DFT results

Within r²SCAN, Y4Ge3 (I-43d, cubic) is found to have a shear modulus of 46 GPa and a Young's modulus of 114 GPa.

AlTm3O6 (Cmc21, orthorhombic) was studied in r²SCAN, where its volume equals 12.4 Å³ per atom.